First-principles data

| Formula | Case | Method | Remark | Initial-state oxygen 1s core-electron binding energy minus its mean value in the film without defects [eV] | Initial-state chemical shift of the O 1s XPS binding energy from the same atom's defect-free value [eV] |
|---|---|---|---|---|---|
| amorphous InGaZnO4 of low density (5.53 g/cm³) | O atom (bonded to 3 In and 1 Zn; 3.19 Å from the defect) at an O vacancy holding one H (charge +1; as H on metal; the missing O was bonded to 1 In, 1 Ga and 1 Zn; nearest metals Zn at 1.9 Å, In at 2.1 Å, Ga at 2.7 Å, Zn at 3.4 Å and Zn at 3.4 Å) | DFT-r2SCAN | not checked against measurements; a learned potential made the glass; includes a lasting rearrangement of the glass; without the cell's charged background, about 0.2 eV higher per unit of positive charge; with the core hole its sign may differ | -0.39 | -0.12 |